| Crystal | Case | Theory | Calculated electronic band gap [eV] |
|---|---|---|---|
| O$_{2}$Sn | isolated sheet, uniaxial strain of +2% in the sheet plane, transverse to the shortest primitive vector, no Poisson relaxation | DFT-PBEsol | 2.66 |